When triclinic C<sub>15</sub>H<sub>15</sub>AsMoO<sub>3</sub>Si (space group P-1) is calculated with r2SCAN+rVV10, the number of 2p electrons per oxygen atom in filled states is 4.5 and the O 2p-band center vs. VBM (occupied states) is -6.10 eV.

When hexagonal Rh<sub>7</sub>B<sub>3</sub> (space group P6<sub>3</sub>mc) is calculated with r²SCAN, the number of 4d electrons per rhodium atom in filled states is 8.2, the barycentre of the filled part of the Rh 4d band referenced to the Fermi energy is -3.04 eV, the number of 2p electrons per boron atom in filled states is 2.3 and the barycentre of the filled part of the B 2p band referenced to the Fermi energy is -4.84 eV.

We ran r²SCAN on tetragonal La<sub>2</sub>ReO<sub>5</sub> (space group I4/m) and found that its number of 2p electrons per oxygen atom in filled states is 4.8 and its O 2p-band center vs. VBM (occupied states) is -3.31 eV.

When Co2NiGa2 (space group Cmcm) is calculated with r²SCAN, the number of 3d electrons per cobalt atom in filled states is 7.9, the barycentre of the filled part of the Co 3d band referenced to the Fermi energy is -2.32 eV, the number of 3d electrons per nickel atom in filled states is 8.9, the barycentre of the filled part of the Ni 3d band referenced to the Fermi energy is -2.12 eV, the number of 4s electrons per gallium atom in filled states is 1.1 and the barycentre of the filled part of the Ga 4s band referenced to the Fermi energy is -7.78 eV.

When triclinic Sr<sub>4</sub>Hf<sub>3</sub>SnO<sub>12</sub> (space group P-1) is calculated with r²SCAN, the number of 2p electrons per oxygen atom in filled states is 5.1 and the O 2p-band center vs. VBM (occupied states) is -1.60 eV.

We ran r²SCAN on cubic CrFeRuSi (space group F-43m) and found that its number of 3d electrons per chromium atom in filled states is 5.0, its Cr 3d-band center vs. VBM (occupied states) is -2.26 eV, its number of 3d electrons per iron atom in filled states is 7.0, its Fe 3d-band center vs. VBM (occupied states) is -1.80 eV, its number of 4d electrons per ruthenium atom in filled states is 7.5 and its Ru 4d-band center vs. VBM (occupied states) is -3.36 eV.

When monoclinic Rb<sub>3</sub>Y<sub>2</sub>ScSe<sub>6</sub> (space group C2/m) is calculated with r2SCAN+rVV10, the number of 4p electrons per rubidium atom in filled states is 6.0, the Rb 4p-band center vs. VBM (occupied states) is -10.65 eV, the number of 4d electrons per yttrium atom in filled states is 1.7, the number of 3d electrons per scandium atom in filled states is 1.5, the number of 4p electrons per selenium atom in filled states is 4.9 and the Se 4p-band center vs. VBM (occupied states) is -1.64 eV.

When 6H-perovskite Ru₂ErBa₃O₉ is calculated with r²SCAN, the number of 5p electrons per barium atom in filled states is 5.9, the Ba 5p-band center vs. VBM (occupied states) is -12.08 eV, the number of 5d electrons per erbium atom in filled states is 1.3, the Er 5d-band center vs. VBM (occupied states) is -3.87 eV, the number of 4d electrons per ruthenium atom in filled states is 5.7 and the Ru 4d-band center vs. VBM (occupied states) is -4.39 eV.

We ran r2SCAN+U on rhombohedral Fr<sub>2</sub>TlVF<sub>6</sub> (space group R-3m) and found that its number of 2p electrons per fluorine atom in filled states is 5.7 and its F 2p-band center vs. VBM (occupied states) is -4.44 eV.

When CuMg(SeO3)2 (space group C2/m) is calculated with r2SCAN+U, the number of 3d electrons per copper atom in filled states is 9.2, the Cu 3d-band center vs. VBM (occupied states) is -3.59 eV, the number of 4p electrons per selenium atom in filled states is 2.2, the Se 4p-band center vs. VBM (occupied states) is -4.86 eV, the number of 2p electrons per oxygen atom in filled states is 5.0 and the O 2p-band center vs. VBM (occupied states) is -2.76 eV.

We ran r²SCAN on orthorhombic La<sub>2</sub>NiRh (space group Amm2) and found that its number of 5d electrons per lanthanum atom in filled states is 2.2, its barycentre of the filled part of the La 5d band referenced to the Fermi energy is -2.16 eV, its number of 4f electrons per lanthanum atom in filled states is 0.2, its barycentre of the filled part of the La 4f band referenced to the Fermi energy is -1.77 eV, its number of 3d electrons per nickel atom in filled states is 8.9 and its barycentre of the filled part of the Ni 3d band referenced to the Fermi energy is -1.72 eV.

We ran r²SCAN on tetragonal SrCaF<sub>4</sub> (space group P4/mmm) and found that its number of 2p electrons per fluorine atom in filled states is 5.8 and its F 2p-band center vs. VBM (occupied states) is -0.99 eV.

When hexagonal Ti<sub>4</sub>Zn<sub>3</sub> (space group P6/mmm) is calculated with r²SCAN, the number of 3d electrons per titanium atom in filled states is 3.1, the barycentre of the filled part of the Ti 3d band referenced to the Fermi energy is -1.02 eV, the number of 3d electrons per zinc atom in filled states is 9.9 and the barycentre of the filled part of the Zn 3d band referenced to the Fermi energy is -7.27 eV.

When monoclinic BiSn<sub>4</sub>Te<sub>2</sub>Se (space group P2/m) is calculated with r2SCAN+rVV10, the number of 6s electrons per bismuth atom in filled states is 1.7, the barycentre of the filled part of the Bi 6s band referenced to the Fermi energy is -10.86 eV, the number of 6p electrons per bismuth atom in filled states is 3.3, the barycentre of the filled part of the Bi 6p band referenced to the Fermi energy is -2.76 eV, the number of 5s electrons per tin atom in filled states is 1.8 and the barycentre of the filled part of the Sn 5s band referenced to the Fermi energy is -6.39 eV.

When tetragonal BaMgCuSn<sub>2</sub> (space group I-4m2) is calculated with r²SCAN, the number of 5p electrons per barium atom in filled states is 6.0, the barycentre of the filled part of the Ba 5p band referenced to the Fermi energy is -13.68 eV, the number of 3d electrons per copper atom in filled states is 9.8, the barycentre of the filled part of the Cu 3d band referenced to the Fermi energy is -2.64 eV, the number of 5s electrons per tin atom in filled states is 1.6 and the barycentre of the filled part of the Sn 5s band referenced to the Fermi energy is -7.37 eV.

When monoclinic Ca<sub>8</sub>Sn<sub>2</sub>Ge (space group C2/m) is calculated with r²SCAN, the number of 5s electrons per tin atom in filled states is 1.7, the barycentre of the filled part of the Sn 5s band referenced to the Fermi energy is -7.35 eV, the number of 5p electrons per tin atom in filled states is 4.4, the barycentre of the filled part of the Sn 5p band referenced to the Fermi energy is -1.91 eV, the number of 4s electrons per germanium atom in filled states is 1.8 and the barycentre of the filled part of the Ge 4s band referenced to the Fermi energy is -8.19 eV.